Simulation summary

We ran r²SCAN+SOC on Sn at the Ge position (SnGe) (site 2 of 5) in Si$_6$CGe$_5$ (Pm, No. 6) (1 out of 20) and found that its density of states within about 0.4 eV of the Fermi energy is 0.066 states/eV per atom.
We ran r²SCAN+D3(BJ) on barium pyroselenite (C2/c, No. 15) and found that its calculated lowest direct bandgap is 3.584 eV.